Computed values

cubic perovskite strontium titanate, H_O, 1/24 substitution / PBEsol / substitution energy: 4.0 eV
CaSc2O4 (Cmcm), Y substituting for Ca, 1 in 6 / PET-OMAD-S (machine-learned potential) / substitution energy: -0.9 eV
thortveitite (Sc2Si2O7) (C2/m), Er substituting for Sc, 1 in 8 / PBEsol / substitution energy: 0.3 eV
CaRh4As3 (P4/mmm, tetragonal), Ge_As (8-fold site), 1/12 substitution / SCAN+rVV10 (remark: doubtful: it includes the strain energy of another functional's geometry) / substitution energy: -0.3 eV